formula, symmetry, system, method, result, experiment
Ti3NbCN3, R3m, "Mn substituting for Ti (site 1 of 3), 1 in 12", HSEsol, net spin moment of the cell 3.771 μB; largest spin moment on one atom 3.833 μB, -
Nb6AsP5, Imm2, "(010) surface, 10.1 Å film", PBEsol, density of states within about 0.2 eV of the Fermi level 0.531 states/eV per atom, -
SrSnP, P4/nmm, "(100) surface, 8.6 Å film", PBEsol, density of states within about 0.2 eV of the Fermi level 0.362 states/eV per atom, -
Ti2TaNbSi8, Cm, "neutral silicon vacancy (site 3 of 6), 24-atom cell, from the pure elements", PBEsol, defect formation energy 0.67 eV, -
rocksalt KI, -, "(001) surface, 7.0 Å film", HSE06@PBE, ionization energy 6.45 eV, "KI (Fm-3m): ionisation energy 7 eV (approximate intrinsic photoelectric threshold, photoemission threshold)"
Si4Ge3C, P-43m, -, GFN1-xTB (tight binding), volume 19.5 Å³/atom, -
FeS, P4/nmm, -, PW91, density of states within about 0.2 eV of the Fermi level 0.517 states/eV per atom; mean Fermi velocity 3.178 10⁵ m/s, -
orthorhombic FeB4, -, "(010) surface, 5.3 Å film", WC, net moment 0.09 μB/atom, -
B20 CoGe, -, "(001) surface, 4.6 Å film", PBEsol, work function 4.63 eV, -
wurtzite MgTe, P63mc, "(11-20) surface, 16.0 Å film", HSE06, calculated band gap 3.41 eV, "bulk MgTe (β, wurtzite, P63mc): band gap 3.49 eV (direct)"
CdO, Fm-3m, "(110) surface, 9.9 Å film", r²SCAN+rVV10, density of states within about 0.2 eV of the Fermi level 0.130 states/eV per atom, -
Ta2O5, Pmmn, "(010) surface, 6.5 Å film", rev-vdW-DF2, electron affinity 3.85 eV, Ta2O5 (phase not stated): electron affinity 3.2 eV